| Compound | Space group | Case | Theory | Remark | Result |
|---|---|---|---|---|---|
| MgZrRhIn | F-43m | (110) surface, 11.6 Å film | DFT (PBEsol) | - | theoretical Eg 0.00 eV |
| PtPdAl | Pnma, #62 | neutral vacancy on the Al sublattice, 24-atom cell, from the pure elements | SCAN | doubtful: it includes the strain energy of another functional's geometry | ΔEf 3.67 eV |
| LaMnF5 | C2/c, #15 | neutral vacancy on the F sublattice (next to 1 La and 1 Mn), 28-atom cell | HSE06 hybrid DFT | not the ground state; doubtful: the run may have ended in a false, metastable or unconverged electronic or spin state | net spin magnetic moment per cell 19 μ_B |
| In5Cl3I2 | C2/m, #12 | (010) surface plane, 7.2 Å film | r2SCAN meta-GGA | doubtful: the cell's symmetry or starting geometry may have kept it from a lower structure | conduction band minimum below the vacuum level 3.88 eV |
| La2Ir4RhGe3 | C222, #21 | Ag on the Ir site (site 1 of 3), 1 in 12 | HSE06 hybrid DFT | doubtful: it includes the strain energy of another functional's geometry | energy of substitution 1.99 eV |
| La7Bi2SbN2 | I4/mmm, #139 | Si on the Bi site, 1 in 4 | DFT (PBEsol) | - | near-Fermi-level density of states (DOS, window half-width ≈ 0.4 eV) 0.739 states/eV per atom |
| Sc4STe5 | C2/m | (010) surface, 7.8 Å film | HSE03 | doubtful: it includes the strain energy of another functional's geometry | surface energy σ 0.49 J/m2 |
| V6MoMn | Cmmm, #65 | - | BEEF-vdW | - | near-Fermi-level density of states (DOS, window half-width ≈ 0.4 eV) 1.175 states/eV per atom |
| LaAg3Sb2 | P-3m1, #164 | (10-10) surface plane, 8.0 Å film | HISS | doubtful: it includes the strain energy of another functional's geometry | surface energy σ 0.83 J/m2 |
| Hf2NbTi2C5 | R-3m | Ag substituting for Ti, 1 in 8 | r2SCAN+SOC | doubtful: it includes the strain energy of another functional's geometry | energy of substitution 7.68 eV |
| CaPdBN | P4/nmm | Ba substituting for Ca, 1 in 16 | DFT (PBEsol) | - | energy of substitution 1.09 eV |
| K2CdCl4 | C2/m | (100) surface, 5.7 Å film | DFT-LDA | doubtful: it includes the strain energy of another functional's geometry | surface energy σ 0.26 J/m2 |
| Mg2ZnSb2 | P3m1 | neutral Zn vacancy, 45-atom cell | DFT (PBEsol) | - | near-Fermi-level density of states (DOS, window half-width ≈ 0.4 eV) 0.197 states/eV per atom |
| Ti4AlN3 | P63/mmc | - | HSE12 | - | theoretical energy gap between occupied and unoccupied states 0.000 eV |
| PtPd3Bi8 | R-3, #148 | (0001) surface plane, 7.8 Å film | DFT (PBEsol) | - | WF 4.12 eV |
| Y2BiO2 | I4/mmm, #139 | Sn on the Bi site, 1 in 5 | r2SCAN meta-GGA | - | near-Fermi-level density of states (DOS, window half-width ≈ 0.4 eV) 0.147 states/eV per atom |
| ZnCd4Se2S3 | C2, #5 | - | Stillinger-Weber (force field) | - | cell volume per atom 24.9 Å3/atom |
| Ag2Sn2SiGeSe8 | C2, #5 | - | HSE12 | - | cell volume per atom 29.8 Å3/atom |
| Au2Cu | - | (001)-oriented film, about 11 Å thick | HSE06 hybrid DFT | doubtful | near-Fermi-level density of states (DOS, window half-width ≈ 0.2 eV) 0.256 states/eV per atom |
| Ti2MoRh | Fm-3m, #225 | - | MS-PBEl | - | theoretical Eg 0.00 eV |
| W8Ge2GaSi13 | Imm2, #44 | far pair | DFT (PBEsol) | - | near-Fermi-level density of states (DOS, window half-width ≈ 0.4 eV) 0.203 states/eV per atom |
| B2 PdAl | - | Au on the Pd site, 1 in 16 | MACE-MPA-0 (machine-learned potential) | - | energy of substitution 1.13 eV |
| Ca2ZrO4 | Pbam | (010) surface, 9.8 Å film | HSEsol | - | theoretical Eg^dir 4.846 eV |
| CaPdAuGa2 | - | (100)-oriented film, about 8 Å thick (on the ordered crystal's own axes), with Cd for the outermost Au | vdW-DF3-opt1 | - | theoretical Eg 0.00 eV |
| CsInBr3 | R-3, #148 | Cd on the In site (site 1 of 2), 1 in 6 | MACE-MPA-0 (machine-learned potential) | - | energy of substitution 0.26 eV |
| Mo2GaC MAX phase | P63/mmc | (10-10) surface, 10.5 Å film | DFT (PBEsol) | - | WF 4.12 eV |
| NdPd3S4 | Pm-3n, #223 | neutral vacancy on the Nd sublattice, 32-atom cell | DFT (PBEsol) | - | near-Fermi-level density of states (DOS, window half-width ≈ 0.4 eV) 0.605 states/eV per atom; near-EF spin polarization 64.50 %; net spin magnetic moment per cell 9.018 μ_B; maximum local spin moment 3.028 μ_B |
| PbO2 (plumbic oxide) | Pnma, #62 | (100) surface plane, 4.1 Å film | WC | - | theoretical Eg^dir 0.354 eV |
| Fe2Al3 | I4/mmm | (001) surface, 14.2 Å film | DFT (PBEsol) | - | magnetic moment per atom 0.00 Bohr magnetons per atom |
| VIr3In2 | P4/mmm, #123 | (110) surface plane, 8.2 Å film | DFT (PBEsol) | - | surface energy σ 1.86 J/m2 |
| Ga2PAs | P3m1, #156 | - | r2SCAN meta-GGA | - | unit-cell edge length a 3.918 Å; lattice constant c 12.92 Å |
| Nb6Mo5Rh | Immm, #71 | (001) surface plane, 13.5 Å film | HSE06 hybrid DFT | doubtful: it includes the strain energy of another functional's geometry | surface energy σ 3.12 J/m2 |